Computed values

| crystal | symmetry | case | method | remark | Huang-Rhys parameter for charge state 0, from the relaxed geometry of charge state -1 | accepting-mode phonon energy ħΩ for charge state 0, along the 0/-1 configuration coordinate [meV] | accepting-mode phonon energy ħΩ for charge state -1, along the 0/-1 configuration coordinate [meV] | free-to-bound emission linewidth at 0 K (hole capture in charge state -1) [eV] |
|---|---|---|---|---|---|---|---|---|
| alpha-quartz SiO2 | P3221 | Ge on Si's site, net spin 0 μB at charge 0 and 1 μB at charge -1 | HSE06 | the same atoms are lower as another defect; one vibration describes it poorly; such values missed their lab check | 89 | 28 | 32 | 0.73 |